DFT results

r²SCAN run on orthorhombic GdScS3 (space group Pnma) finished: modulus of elasticity in shear = 38.7 GPa, modulus of elasticity in tension = 100 GPa, negative ratio of transverse to axial strain = 0.29, D_calc = 4.60 g cm⁻³, B = 78.4 GPa, elastic anisotropy index Aᵁ = 0.51
r²SCAN run on rhombohedral Tl4CaCdO8 (space group R3m) finished: CIELAB lightness L* = 51, color coordinate a* = 0.00, color parameter b* = 4, C* value in CIELAB color space = 4
GW (G₀W₀@r²SCAN) run on Cs2NbF6 (space group P-3m1) finished: theoretical E_gap = 4.27 eV
r²SCAN+rVV10 run on monoclinic Pt2Bi3Sb (space group P2_1) finished: E_form = -0.33 eV per atom
r²SCAN+rVV10 shifted to the HSE06 gap run on Tl2NbBr4F2 (space group I4/mmm) finished: ordinary index n_o at 589 nm (E ⊥ c) = 2.21, RI at 589 nm (along c) = 2.10
r²SCAN run on hexagonal SrPd3Ga2 (space group P6/mmm) finished: spectral width of the hyperbolic regime = 0.00 eV, mean ε2 over 800–2500 nm (interband only, no Drude term) = 31
r²SCAN run on In3Al13S21 (space group Cm) finished: valence-band separation E_v1 − E_v2 = 0.04 eV
r²SCAN shifted to the HSE06 gap with spin–orbit coupling run on rhombohedral BiI3 finished: ordinary index n_o at 589 nm (E ⊥ c) = 3.80, RI at 589 nm (along c) = 3.41 [measured: refractive index = 2.48 (single crystal, in the basal plane), refractive index = 2.26 (single crystal, along c)]